When the point defect Sc_La in A-La2O3 (charge +1, spin 1/2, about Cs symmetry, nucleus: La with 7 O at 2.33 to 2.71 Å, 5.25 Å from the atom with the most spin, mean of 2 alike) is calculated with r2SCAN on HSE06 geometries (remark: the isotropic part lacks core polarization), the isotropic ¹³⁹La hyperfine coupling a is 1.12 MHz and the axial ¹³⁹La hyperfine coupling b (A∥ = a + 2b) is 1.79 MHz. We ran PBEsol on HSE06 geometries on the (La_Hf–Zr_Hf) defect complex in HfO2 in #29 (charge 0, spin 1/2, about C1 symmetry, nucleus: La with 8 O at 2.29 to 2.97 Å, part of the defect, 2.32 Å from the atom with the most spin) (remark: a lower, rearranged state exists; the electron may be partly the host's own; the isotropic part lacks core polarization) and found that its isotropic ¹³⁹La hyperfine coupling a is 71.7 MHz and its axial ¹³⁹La hyperfine coupling b (A∥ = a + 2b) is 55.0 MHz. When the (La_Al–v_O) defect complex in alpha-Al2O3 in #167 (charge -1, spin 1/2, about C1 symmetry, nucleus: La with 9 O at 2.21 to 3.03 Å, part of the defect and with the most spin) is calculated with r2SCAN on HSE06 geometries (remark: hardly checked against measurements for such a metal; the orbital term is left out, and may be large; the isotropic part lacks core polarization), the isotropic ¹³⁹La hyperfine coupling a is 118 MHz and the axial ¹³⁹La hyperfine coupling b (A∥ = a + 2b) is 26.0 MHz. We ran DD-PBE0 on HSE06 geometries on La on Hf's site next to interstitial H in HfZrO4 in Pc (polar orthorhombic phase, Hf and Zr in alternate (001) planes, charge -1, spin 1/2, about C1 symmetry, nucleus: La with 8 O at 2.23 to 2.96 Å and 1 H at 2.46 Å, part of the defect, 3.43 Å from the atom with the most spin) (remark: hardly checked against measurements for such a metal; this charge is never the stable one; the isotropic part lacks core polarization) and found that its isotropic ¹³⁹La hyperfine coupling a is -8.25 MHz and its axial ¹³⁹La hyperfine coupling b (A∥ = a + 2b) is 4.91 MHz.